{"compound": "HgZr4", "space_group": "C2/m", "method": "DFT-LDA", "density of states within about 0.2 eV of the Fermi energy [states/eV per atom]": 1.071}
{"compound": "VPtGa", "space_group": "Cmcm", "system": "-4.5% uniaxial strain along [010]", "method": "MACE-MPA-0 (machine-learned potential)", "strain energy Es [meV/atom]": 18.02, "σ (uniaxial, tension positive) [GPa]": -9.841}
{"compound": "CdCoMnSi", "space_group": "P4mm", "system": "ε_biax = +3.6% in the (100) plane", "method": "PET-OMat-S (machine-learned potential)", "strain energy Es [meV/atom]": 22.52, "mean biaxial stress (tension positive) [GPa]": 6.892}
{"compound": "AlAs4In5Sb2", "space_group": "Pmm2", "method": "r2SCAN meta-GGA", "lattice constant a [Å]": 4.370, "lattice constant b [Å]": 13.16, "c [Å]": 6.181, "ρ_calc [g/cm³]": 5.347, "average nearest-neighbor distance [Å]": 2.631, "smallest first-neighbour distance of aluminum [Å]": 2.535}
{"compound": "Al2O6PbZr", "space_group": "R3", "method": "r2SCAN meta-GGA", "heat of formation [eV atom⁻¹]": -2.91}
{"compound": "Ge2Ni2PdTi", "space_group": "P4mm", "method": "DFT (PBEsol)", "cell volume per atom [Å³ per atom]": 13.6}
{"compound": "2H-Te2W", "space_group": "P6_3/mmc", "system": "at p = 1 GPa", "method": "TM", "strong-absorption onset (α = 10 μm⁻¹) [eV]": 1.411, "optical reflectivity at a wavelength of 589 nm [%]": 45.35, "index of refraction at 589 nm": 4.689, "extinction coefficient k at 589 nm": 1.399, "index of refraction at 193 nm": 1.617, "extinction coefficient k at 193 nm": 1.984}
{"compound": "TiZrCoSi2", "space_group": "C2/m", "method": "PET-OMat-S (machine-learned potential)", "remark": "without LO-TO splitting", "ω_max(Γ) [cm⁻¹]": 443}
{"compound": "Pd2Ta3", "space_group": "I4/mmm", "method": "PET-OMAD-S (machine-learned potential)", "lowest zone-center optical phonon frequency (negative if imaginary) [cm⁻¹]": 89.08}
{"compound": "CuSbU", "space_group": "P6_3/mmc", "method": "DFT-LDA", "remark": "doubtful: this method may have relaxed the cell to another structure than the given one", "cell volume per atom [Å³ per atom]": 18.6}
{"compound": "MoAu2", "space_group": "P6/mmm", "method": "DFT-LDA", "remark": "doubtful: it includes the strain energy of another functional's geometry", "heat of formation [eV atom⁻¹]": 0.36}
{"compound": "AgTmSe2", "space_group": "R-3m", "method": "DFT (PBEsol)", "heat of formation [eV atom⁻¹]": -1.04}
{"compound": "AlNbO6Sn2", "space_group": "Amm2", "method": "MACE-MPA-0 (machine-learned potential)", "remark": "doubtful: it relaxed to a cell whose proportions differ from the given one's by over 8%", "heat of formation [eV atom⁻¹]": -2.20}
{"compound": "MnNi4Pt3", "space_group": "P4/mmm", "system": "ε_biax = -1% in the (001) plane", "method": "DFT (PBEsol)", "remark": "not the ground state", "out-of-plane strain ε⊥ for the (001) orientation [%]": 1.568}
{"compound": "As3In4PRb4", "space_group": "P1", "method": "HSE06 hybrid DFT", "heat of formation [eV atom⁻¹]": -0.48}
{"compound": "CTiZr", "space_group": "R3m", "method": "r2SCAN meta-GGA", "density of states within about 0.4 eV of the Fermi energy [states/eV per atom]": 0.453}